Calculated properties

B3LYP run on SbBN2 in C2/m, +2.4% equibiaxial strain in (100) finished: calculated band gap = 1.21 eV
HSE06@PBE run on cesium silver indium chloride double perovskite in Fm-3m finished: calculated band gap = 2.26 eV